Computed values

According to r2SCANh, C44H34N2S6 (space group P-1) has a computed smallest valence-to-conduction band gap at the same k-point of 0.366 eV.
According to LAK, Mo3P2 (space group P4/mbm) has an average volume per atom of 14 Å³/atom.
According to PBEsol, Sn7S2Se2Te3 (space group C2/m) (-1.5% uniaxial strain along [100]) has a longest Sn bond length in the first coordination shell of 3.152 Å and an average lateral strain of 0.272 %.
According to PBEsol, CoFePd5 (space group R3m) has an average volume per atom of 14 Å³/atom.
At the r2SCAN level, SrTiV2O8 (space group C2/m) shows a formation energy from the elements of -3.0 eV/atom.
According to r2SCAN, Rb2Zn3Cd5P2As4 (space group Fmm2) has a direction-averaged hole mass mh (harmonic mean) of 0.277 m0.
At the EAM (force field) level, AlMo4Ti (space group C2/m) (ε_[001] = +0.75%, uniaxial) shows an average volume per atom of 16 Å³/atom.
According to r2SCAN+rVV10, CuNi3Pt6Ru6 (space group Fmm2) has a N(E) within ~0.4 eV of EF of 1.254 states/eV per atom.
At the PBEsol level, Sn2BeCd3Se6 (space group P3m1) shows a formation energy from the elements of -0.4 eV/atom.
According to PBEsol, Au4GaMg3 (space group P4/mmm) (remark: without LO-TO splitting) has a maximum zone-center phonon frequency (no LO-TO splitting) of 278 cm⁻¹.
At the r2SCAN+rVV10 level, CGe3Pb8 (space group P3m1) (remark: doubtful: it includes the strain energy of another functional's geometry) shows a formation energy from the elements of 0.5 eV/atom.
According to HSE06, AgAuTa3 (space group Cm) (remark: doubtful: it includes the strain energy of another functional's geometry) has an energy relative to the ordered I4mm structure of -2.510 meV atom⁻¹.
At the PBEsol level, Ni6SiGe (space group R-3m) (+1% uniaxial strain along [0001]) shows an average volume per atom of 11 Å³/atom.
At the r2SCAN level, Ni2Te (space group P63/mmc) shows a formation energy from the elements of 0.1 eV/atom.
According to HSE06, Nb3Au2 (space group I4/mmm) (+1% biaxial strain in the (001) plane) has a N(E) within ~0.2 eV of EF of 0.489 states/eV per atom.
According to DD-r2SCANH, Br3I3Rb2Zr (space group R-3m) (at 1 gigapascals) has a computed smallest valence-to-conduction band gap at the same k-point of 3.641 eV.
According to rev-vdW-DF2, BiSe2 (space group C2/m) (ε_[010] = -3.6%, uniaxial) has a direction-averaged hole mass mh (harmonic mean) of 0.223 m0, a strain energy of 6.542 meV atom⁻¹ and an axial stress under uniaxial loading (tensile positive) of -2.115 GPa.
According to r2SCAN, MoPt8Ta (space group Cmmm) has an average volume per atom of 15 Å³/atom.
At the r2SCAN level, Co3Ir3Mo2 (space group Pm) (ε_[100] = +1%, uniaxial) shows a N(E) within ~0.2 eV of EF of 0.466 states/eV per atom, a spin polarization near the Fermi level of 15.77 %, a maximum local spin moment of 1.446 μB, a strain energy of 1.420 meV atom⁻¹ and an axial stress under uniaxial loading (tensile positive) of 3.638 GPa.
At the HSE06 level, Cl6In2KY (space group R3) shows an average volume per atom of 34 Å³/atom.
At the r2SCAN level, La2AsN (space group P4/mmm) (+2.4% uniaxial strain along [110]) shows an average lateral strain of -0.406 %.
At the vdW-DF3-opt1 level, NbF4 (space group I4/mmm) (+3% biaxial strain in the (001) plane) shows a N(E) within ~0.2 eV of EF of 0.582 states/eV per atom, a strain energy of 19.79 meV atom⁻¹ and a direction-averaged in-plane stress σip (positive for tension) of 7.819 GPa.
At the PET-OMat-S (machine-learned potential) level, Mg2ScHg (space group I4/mmm) shows an average volume per atom of 22 Å³/atom.
At the r2SCAN level, Cr7V (space group I4/mmm) (at 4 gigapascals) shows a N(E) within ~0.2 eV of EF of 0.533 states/eV per atom.